near-interface N vacancy in SiO2/Si3N4, 5.0 Å from interface 2 in a-Si3N4, coordinated by 3 Si
functional: hybrid DFT (HSE06)
remark: one site in one model; this method missed its lab check
+1/-1 CTL referenced to the VBM of amorphous Si3N4: 1.48 eV
conduction band minimum of amorphous Si3N4 minus the (+1/-1) charge transition level: 2.96 eV
+1/-1 CTL referenced to the VBM of amorphous SiO2: 3.82 eV
conduction band minimum of amorphous SiO2 minus the (+1/-1) charge transition level: 3.65 eV